Calculated properties

Q: What does HSE06+D3 give for a sheet of ZrSn2S2Se4 [C2/m] (1 layer)?
A: The ionization potential (IP) is 6.49 eV.

Q: What does BEEF-vdW give for a neutral Vac_Ni center (next to 8 Ni and 4 Ta) in tetragonal TaNi6In [P4/mmm, No. 123] (32 atoms per supercell) (remark: doubtful: the average over energy may be far from the value at the Fermi level itself, and can even change the other way)?
A: The DOS near E_F (about ±0.4 eV) is 0.420 states/eV per atom.

Q: What does GGA-PBEsol give for a (100) slab of tetragonal V3Si2 [P4/mbm, No. 127] (6.3 Å thick film)?
A: The calculated electronic band gap is 0.00 eV.

Task: estimate the r²SCAN result for monoclinic RbCuTe3 [C2/c, No. 15].
Answer: shortest interatomic contact 2.621 Å

Q: What does GGA-PBEsol give for La4Cd2Zn2Sb3PO4 [Fmm2]?
A: The average volume per atom is 20.7 Å³/atom.

Task: estimate the r²SCAN result for a thin film exposing the (100) face of Pt2Ag5 (~9 Å thick ({310} of the parent cubic lattice), outermost Ag replaced by Hg).
Answer: electron work function 4.90 eV

Task: estimate the r²SCAN result for a Pd_Rh center in tetragonal NbRh [P4/mmm, No. 123] (6.25% Pd-doped).
Answer: DOS near E_F (about ±0.4 eV) 0.800 states/eV per atom

Q: What does GGA-PBEsol give for monoclinic Ba4CrCuF12 [C2/m, No. 12]?
A: The average volume per atom is 15.6 Å³/atom.

Task: estimate the GGA-PBEsol result for a (010) slab of orthorhombic CrPdAs [Pnma, No. 62] (5.7 Å thick film).
Answer: calculated electronic band gap 0.00 eV

Q: What does HSE06+BSE give for orthorhombic HfO2 [Pbcn, No. 60]?
A: The binding energy E_bind of the lowest momentum-direct exciton is 0.635 eV, the lowest bright exciton energy is 5.794 eV, the reflectance at 589 nm is 12.63 % and the optical constant n at 589 nm is 2.102.
Measurements on HfO2 (phase not stated) find a refractive index of 2.122 (at 589 nm).

Task: estimate the r2SCAN+SOC result for a neutral Vac_Y center in trigonal Y2ZrZn3 [P-3m1, No. 164] (36 atoms per supercell).
Answer: DOS near E_F (about ±0.4 eV) 0.882 states/eV per atom

Q: What does r2SCAN+rVV10 give for orthorhombic NiTi [Pnma, No. 62]?
A: The ΔE_f is -0.41 eV per atom.
Experimentally, NiTi (B2, Pm-3m) has a formation enthalpy of -68 kJ/mol.

Q: What does MACE-MPA-0 (machine-learned potential) give for a (100) slab of orthorhombic RbO4Br [Pnma, No. 62] (4.7 Å thick film)?
A: The surface formation energy is 0.18 J/m².

Q: What does r2SCAN0 give for alpha-Mg2C3?
A: The calculated largest energy gap near the Fermi level is 3.364 eV and the calculated occupied-unoccupied gap is 3.364 eV.

Task: estimate the GGA-PBEsol result for a (110) slab of tetragonal La5Se4S [I4/mmm, No. 139] (6.0 Å thick film).
Answer: DOS near E_F (about ±0.2 eV) 0.498 states/eV per atom

Task: estimate the DFT-LDA result for a neutral Va_Te center (next to 3 Zr) in a sheet of Zr2VTe6 (27 atoms per supercell).
Answer: DOS near E_F (about ±0.4 eV) 0.610 states/eV per atom, spin polarisation of the electronic states near the Fermi level 18.01 % and maximum local spin moment 1.328 Bohr magnetons